First-principles data

We ran GGA-PBE on a niobium atom occupying a titanium lattice site in LaTiSi2 [Pmc21] (25% Nb) and found that its DOS within ~0.4 eV of EF is 0.749 states/eV per atom.
When an isolated sheet of ordered Sn0.5Ge0.5Sb2Se4 [C2/m] (2 layers) is calculated with rVV10, the mean distance to the closest neighbouring atom is 2.857 Å, the distance between the outermost atomic planes is 23.45 Å and the mean interlayer distance is 13.04 Å.
We ran HSE06@PBE on Ge2PBr [Pmn21] and found that its calculated Eg is 1.52 eV.
When ordered Mg0.5Zn0.5O (010) [Pmmn] (6.4 Å film) is calculated with rigid-ion Morse (force field), the surface formation energy is 1.06 J/m².
We ran GGA-PBEsol on CoNiB [Ima2] and found that its volume per atom is 8.4 A^3/atom.
We ran GGA-PBE on A7 antimony (0001) (14.7 Å film) and found that its work function is 4.19 eV. As measured, Sb (rhombohedral, R-3m) has a work function of 4.6 eV.
When the (001) surface of InBi [P4/nmm] (20.1 Å film) is calculated with GGA-PBE, the work function is 4.29 eV.
When the neutral carbon vacancy (site 3 of 4) in MoSi3C4 [P3m1] (32-atom cell) is calculated with GGA-PBE, the DOS within ~0.4 eV of EF is 0.278 states/eV per atom.